Al₂SeS in P3m1 by GW (G₀W₀@PBE) -> computed band gap 2.22 eV